| crystal | space group | case | method | remark | result |
|---|---|---|---|---|---|
| amorphous-phase Y$_{2}$O$_{3}$ | - | reaction Y-O + HF → Y-F + H-O of one molecule with one Y-O bond, for one 2.19 Å bond chosen as representative, with 6 O around the Y under attack and 4 Y around the leaving O, at 107°, 110° and 133° to the bond | rev-vdW-DF2 on r2SCAN+rVV10 geometries | the same calculation in r2SCAN+rVV10 missed its lab check on reaction energies; a learned potential made the glass; other bonds change too; the search is unsure in glasses with a metal; the molecule falls apart with no barrier; the attacked bond doesn't fully break | energy of reaction from the separated gas molecule and glass, negative when energetically favored -1.06 eV |
| amorphous Ta2O5 with 4.7 OH per nm² | - | reaction MoCl5 → MoCl4* + Cl* at a full inhibitor layer of ethanol (bound by EtOH + OH* → C2H5O* + H2O; 4.7 per nm²), 1.27 nm² cell | r2SCAN+rVV10 | an unconfirmed saddle; one patch of a glass that a learned potential made; the slab has a lower form | d(Mo–O) of the reacting pair at the TS 2.64 Å; d(Cl–Ta) of the reacting pair at the TS 2.70 Å; d(Mo–Cl) of the reacting pair at the TS 2.52 Å; d(O–Ta) of the reacting pair at the TS 2.04 Å |
| germanium-doped ZrO$_{2}$ in the polar Pca2_1 phase, Ge on 6.25% of cation sites | - | (001) layer under equibiaxial strain of -1%, one Zr$_{30}$Ge$_{2}$O$_{64}$ special quasi-random cell, domain-wall-free switching with interchange of spacer and polar sublayers | r2SCAN+rVV10 | this method missed its lab check; real films switch at far lower fields | intrinsic switching field from the maximum slope of the energy path, forward 6.1 MV/cm; backward intrinsic coercive field (maximum-slope estimate from the switching path) 6.1 MV/cm |
| monoclinic HfO$_{2}$ | P2$_{1}$/c | Fe in an interstitial position ($\mathrm{Fe_{i}}$), μ$_{i}$ = μ$_{i}$(pure element) for every species | HSE06 | a lower state may be missing; a hybrid suits this metal reservoir poorly; not checked against measurements | formation energy (charge 0, Fermi level at VBM) 4.22 eV; formation energy (charge -1, Fermi level at VBM) 9.31 eV; formation energy (charge -2, Fermi level at VBM) 14.99 eV |
| GaAs | F$\bar{4}$3m | Ti substituting for Ga at the (110) antiphase boundary, translated along the interface relative to the ideal geometry, total charge +1 | PBEsol on rescaled r2SCAN geometries (VASP) | not checked against measurements | segregation energy at the site closest to the fault plane (negative = bound) 0.629 eV; minimum segregation energy among sites near the fault, negative if attractive -0.030 eV |
| aqueous half-reaction [RuO2F(OH)(H2O)] + H2O + 2 H⁺ + 2 e⁻ ⇌ [RuF(OH)3(H2O)2] | - | - | ωB97M-V/SMD//B3LYP-D4 with 12 explicit outer waters | the method's mean absolute error on like measurements is 0.19 V | standard reduction potential vs. SHE 1.52 V |
| a-InGaZnO$_{4}$ (cooling rate 270 K/ps) | - | Zn atom (bonded to 4 O at 1.93 to 1.97 Å), no defects, quench #1 | LAK on r2SCAN geometries | such values missed their lab check; a learned potential made the glass | ⁶⁷Zn quadrupole coupling constant (C_Q) 17.0 MHz |
| Ru | P6$_{3}$/mmc | Sc_Ru at the unstable stacking fault along the 1/3[$\bar{1}$2$\bar{1}$0] slip path on (10$\bar{1}$0) | r2SCAN | - | QTAIM charge of Sc in the site adjacent to the fault plane 1.53 e; distance between scandium and its closest atom, for Sc on the site nearest the fault plane 2.546 Å; scandium Bader net charge away from the fault (bulk-like site) 1.49 e; Sc nearest-neighbour distance far from the fault plane 2.699 Å; ΔV$_{rel}$ at a site remote from the fault plane 5.0 Å³ |
| anatase TiO$_{2}$ | - | Cu substituting for Ti ($\mathrm{Cu_{Ti}}$), charge -2, spin 1/2, about C2v symmetry, nucleus: O with 2 Ti at 1.85 to 1.92 Å and 1 Cu at 1.98 Å, 1.98 Å from the atom with the most spin, mean of 2 alike | HSE06 | - | ¹⁷O HFC principal value A$_{ii}$ (lowest in magnitude) -31.3 MHz; intermediate-magnitude principal value of the ¹⁷O hyperfine tensor -31.8 MHz; largest-magnitude principal value of the ¹⁷O hyperfine tensor -51.2 MHz; core-polarization contribution to the ¹⁷O isotropic hyperfine coupling constant 4.63 MHz |
| fluorinated bixbyite In$_{2}$O$_{3}$(111), F areal density 3.4 × 10¹⁴ cm⁻² | - | reaction In(C2H5)* + F* + C2H6(g) → In(C2H5)2* + HF(g) at a top In atom (originally bonded to 3 O and 3 F), 1.78 nm² supercell | RPBE//r2SCAN+rVV10 | not checked against measurements; a state may be metastable | reaction energy of ligand uptake 2.19 eV |
| reaction (EtCp)* → cyclo[C(CHCH3)CHCHCHCH]* + H* on Al/Co-terminated CoAl(110) | - | - | harmonic transition-state theory on r2SCAN+rVV10//rev-vdW-DF2 | the same calculation in rev-vdW-DF2 missed its lab check on barriers; the slab's lower magnetic state isn't used | base-10 logarithm of the forward reaction rate constant in s⁻¹ at 200 °C 12.2; base-10 logarithm of the forward reaction rate constant in s⁻¹ at 300 °C 12.2; base-10 logarithm of the forward reaction rate constant in s⁻¹ at 400 °C 12.2; log10 k$_{b}$ (s⁻¹ per site, unit coverages) at 300 °C 5.7 |
| CCCCC* → CCCC* + C* on Al-terminated Al$_{3}$Ta(110) | - | - | optB88-vdW//rev-vdW-DF2 | the same calculation in rev-vdW-DF2 missed its lab check | energy barrier for the surface reaction from the adsorbed initial state 1.23 eV |
| InP(110) surface without adsorbates | - | reaction Bi (adatom) + P (top layer) → Bi (top layer) + P (adatom) (an adatom's exchange into the top layer), 1.47 nm² supercell | r2SCAN+rVV10 | not checked against measurements | reaction energy (negative = exothermic) 0.61 eV |
| c-BAs | - | Sb substituting for B ($\mathrm{Sb_{B}}$), charge state +1, 1 unpaired electron | r2SCAN | - | Sb off-site displacement Δr 0.06 Å |
| overlayer of SiH on Si-terminated CoSi$_{2}$(111) | - | supercell area of 1.12 nm² | rev-vdW-DF2 | - | work function Φ at 8.1 nm⁻² 4.23 eV; mean Bader partial charge summed over each adsorbate, at 8.1 adsorbates per square nanometer 0.06 e; work function Φ at 9.0 nm⁻² 4.22 eV; mean Bader partial charge summed over each adsorbate, at 9.0 adsorbates per square nanometer 0.06 e; work function Φ at 9.9 nm⁻² 4.32 eV; mean Bader partial charge summed over each adsorbate, at 9.9 adsorbates per square nanometer 0.05 e |
| a-SiO$_{2}$ with a surface OH coverage of 4.1 per nm² | - | reaction Mo(CO)6 → Mo(CO)5* + CO at a full inhibitor layer of CF3COOH (bound by CF3COOH + OH* → C2O2F3* + H2O; 3.4 per nm²), surface cell area 1.45 nm², p = 10 Pa | transition-state theory on rev-vdW-DF2//r2SCAN+rVV10 | not checked against measurements; an unconfirmed saddle; one patch of a glass that a learned potential made; the slab has a lower form; with estimated vibrations | log10(k/s⁻¹) from the adsorbed state at 250 °C -5.2 |
| wurtzite-type GaN | - | (0001) layer biaxially strained by +1% | r2SCAN+rVV10 | not checked against measurements | piezoelectrically stiffened longitudinal sound velocity along the c axis 8.04 km/s |
| CoF$_{2}$/Co(0001) | - | - | rev-vdW-DF2 | - | ΔZPE_ads 0.02 eV; net adsorbate charge (Bader partitioning of the electron density) -0.63 e; work function shift on adsorption at 1 adsorbate per 0.85 nm² 0.16 eV; harmonic ν$_{max}$ of the adsorbate 540 cm-1 |
| amorphous ternary oxide containing indium and zinc in a mole ratio of 5 to 1 | - | O atom (of a hydroxyl; neighbours In at 2.27 Å (which has 5 O), In at 2.39 Å (6 O), In at 2.43 Å (6 O); H at 0.976 Å; 0.98 Å from the defect) at interstitial H (charge +1; as a hydroxyl; nearest metals In at 2.4 Å, In at 2.5 Å, In at 2.6 Å, In at 2.8 Å and In at 3.3 Å) | HSE06 ΔSCF on r2SCAN geometries | a learned potential made the glass; without the cell's charged background, about 0.2 eV higher per unit of positive charge | O 1s chemical shift in binding energy, referenced to the average of all O sites in the defect-free film 1.26 eV |
| aqueous [Zn(C$_{3}$H$_{4}$N$_{2}$)(OH)(H$_{2}$O)$_{3}$]⁺ ion | - | trigonal bipyramidal, singlet, ligand bound by 1 ring N, protonated at ring N; ligand, in any protonation state: pyrazole | ωB97M-V/SMD//B3LYP-D4 with no outer waters | - | Wiberg bond order of the Zn–N(ring) bond 0.19; Wiberg bond index (WBI) between Zn and the hydroxo ligand 0.26; smallest WBI between Zn and a coordinated water molecule 0.07; highest WBI among the Zn–H2O bonds 0.11 |
| Zn_i in amorphous SiO$_{2}$ | - | lowest-energy site per supercell, averaged over supercells | r2SCAN+rVV10 on r2SCAN geometries | not checked against measurements; a learned potential made the glass | ε(1+/2+) − E$_{v}$ 2.43 eV; ε(0/1+) − E$_{v}$ 2.46 eV |
| amorphous In-Ga-Zn-O (In:Ga:Zn = 1:3:2) | - | In atom (bonded to 6 O; 2.68 Å from the defect) at an O vacancy holding two H (charge 0; as two H on metals; the missing O was bonded to 2 Ga and 1 Zn; nearest metals Ga at 1.7 Å, Zn at 2.0 Å, Ga at 2.0 Å, Ga at 3.1 Å and In at 3.4 Å) | HSE06 on r2SCAN geometries | such values missed their lab check, which had only other elements; a learned potential made the glass | C_Q(¹¹⁵In) 335 MHz |
| adsorbate-free W(110) | - | N atom (in N2; bonded to N, and to 3 W of the surface; one of 2 alike) of reacted N2O (split into N2 (on W) and O (on W)), coverage = 0.88/nm2 | r2SCAN+rVV10 | other products may be lower | N–N bond length 1.33 Å; minimum N–W bond distance to the substrate 2.09 Å; d$_{max}$(N–W_surf) 2.22 Å; height along the surface normal, measured from the adsorbate-free slab's topmost heavy atom 1.4 Å |
| zinc-blende SiGe | - | C in an interstitial position ($\mathrm{C_{i}}$), ordered alloy, total magnetic moment 0 μB for q = 0 and 1 μB for q = -1 | HISS | such values missed their lab check | classical (Franck-Condon) emission energy for radiative electron capture at charge 0 0.23 eV; vertical defect-to-conduction-band transition energy, initial charge -1 0.45 eV; E$_{em}$^vert (h⁺ capture, initial q = -1) 0.91 eV; vertical hole photoionization energy of the defect in charge state 0 1.12 eV |